Calculated properties

largely disordered Au3Re on an a-ZrO2 substrate, with 7 O/nm² at the interface / r2SCAN meta-GGA (remark: a learned potential made the glass; this method failed its lab check) / effective metal work function 5.794 eV
cubic InP (110) with a rutile IrO2 (101) overlayer / r2SCAN+rVV10 (remark: this method failed a lab check: work of separation) / work per unit area to separate the interface into two free surfaces 1.80 J m-2
Ta (110) on a MgF2 (100) (rutile type) substrate / r2SCAN+rVV10 with HSE06 band edges / Schottky barrier to the conduction band 2.62 eV
C2/m NbSb2(20-1) on C2/m TaSb2(20-1) / r2SCAN+rVV10 / work per unit area to separate the interface into two free surfaces 2.03 J m-2 / smallest cross-interface atomic separation 2.79 angstrom / contact potential Vc -0.04 eV
MgS/In0.375Ga0.625As0.25P0.75 interface on GaAs(110) / HSE06 + SOC / band offset VBM(first layer) − VBM(second layer) -2.307 eV / calculated energy gap of the first layer 4.532 eV / calculated energy gap of the second layer 1.703 eV
monoclinic SrNb2O6 (011) with a trigonal Sb2Te (0001) overlayer / r2SCAN+rVV10 / smallest cross-interface atomic separation 2.57 angstrom / interfacial dipole 0.94 eV
crystalline HfTa on an a-Al2O3 substrate, with 4.5 O/nm² at the interface / r2SCAN with HSE06 band edges (remark: a learned potential made the glass; doubtful) / Schottky barrier to the valence band 4.909 eV
Ni3Zr on an a-HfSiO4 substrate / r2SCAN meta-GGA (remark: a learned potential made the glass) / work function of the separated electrode 3.599 eV / ideal work of separation with unrelaxed surfaces 1.722 J m-2
rhombohedral RbIO3 (11-20) with a marcasite-type NiSb2 (101) overlayer / r2SCAN+rVV10 / smallest cross-interface atomic separation 2.18 angstrom / interfacial dipole 0.11 eV
crystalline Zr3TaC4 on an a-ZrO2 substrate, with 2 O/nm² at the interface / r2SCAN with HSE06 band edges (remark: a learned potential made the glass; doubtful) / Schottky barrier to the valence band 2.972 eV
GaN with an a-LaTaO4 overlayer / r2SCAN meta-GGA (remark: a learned potential made the glass) / density ρ of the insulating film 6.990 g/cm^3 / insulator ε∞ 4.053
rhombohedral RbNdS2 (0001) covered by orthorhombic GeS (100) / r2SCAN+rVV10 with HSE06 band edges (remark: 4f levels left out) / band offset VBM(film) − VBM(substrate) -1.00 eV / band offset CBM(film) − CBM(substrate) -2.38 eV
FeCo2Ga/6H-SiC (0001) contact / r2SCAN with HSE06 band edges (remark: this method failed its lab check) / Schottky barrier to the conduction band 0.93 eV / Schottky barrier to the valence band 1.98 eV
cubic BeSe (100) with a chalcopyrite MgGeAs2 (100) overlayer / r2SCAN+rVV10 / work per unit area to separate the interface into two free surfaces 0.92 J m-2 / smallest cross-interface atomic separation 2.16 angstrom / interfacial dipole -1.03 eV
Si with an a-B0.7Al0.3O1.5 overlayer / r2SCAN with hybrid band edges (remark: a learned potential made the glass; this method failed its lab check) / band offset CBM(insulator) − CBM(semiconductor) 2.557 eV / band offset VBM(semiconductor) − VBM(insulator) 5.57 eV
Pm-3m RuAl(110) on Fddd Sc2S3(001) / r2SCAN+rVV10 / smallest cross-interface atomic separation 2.42 angstrom / interfacial dipole 0.52 eV
orthorhombic Si2CN4 (100) with a hexagonal NiAs (10-10) overlayer / r2SCAN+rVV10 / smallest cross-interface atomic separation 1.92 angstrom / interfacial dipole -0.35 eV
Pnma ThS2(011) on R-3c Ba3W2O9(01-12) / r2SCAN+rVV10 with HSE06 band edges / band offset VBM(film) − VBM(substrate) 2.45 eV / band offset CBM(film) − CBM(substrate) -0.82 eV
TaRu/SiGe (001) contact / r2SCAN with HSE06 band edges (remark: this method failed its lab check) / Schottky barrier to the conduction band 0.79 eV / Schottky barrier to the valence band 0.25 eV
Tl (0001) on a Sr-terminated SrVO3 (001) (cubic perovskite type) substrate / r2SCAN+rVV10 / reversible work per unit area to separate the interface into two free surfaces 0.62 J m-2 / metal–substrate work of adhesion Wa (not exceeding 2σ_metal) 0.62 J m-2 / θc 71 deg
Ni (001) on a BiOCl (001) (matlockite type) substrate / r2SCAN+rVV10 with HSE06 band edges / Schottky barrier to the conduction band -0.08 eV
Sc3Si5 on Si(001), with segregated Al / r2SCAN meta-GGA / interfacial energy 0.88 J m-2
TiO2 (101) [I41/amd] with a fcc Au (111) overlayer / r2SCAN+rVV10 / smallest cross-interface atomic separation 2.44 angstrom / interfacial dipole 0.10 eV
MgAl2S4 on antimonene / r2SCAN+rVV10 / interfacial binding energy (Eb) 10.80 meV/Å² / vertical distance between the layers 3.772 angstrom / interfacial dipole -0.132 eV